Crystal & Symmetry & Case & Theory & Remark & Result \\
\hline
silver rhodium tin sulfide AgRhSnS4 & Imma & - & r2SCAN+rVV10+SOC & doubtful: it includes the strain energy of another functional's geometry & formation energy from the elements -0.62 eV/atom \\
GeSi5C2 & Pmm2 & +2.4% uniaxial deformation along [100] & AM05 & - & mean atomic volume 14.8 Å3/atom \\
rubidium potassium oxide RbKO6 & C2/m & - & DFT-r2SCAN & - & mean atomic volume 17.0 Å3/atom \\
magnesium cadmium telluride MgCdTe2 & P-4m2 & +2.4% equibiaxial strain in (001), other strain components zero & PBEsol+D3 & - & E_strained − E_unstrained 10.33 meV/atom; average in-plane stress (tensile positive) 1.982 GPa \\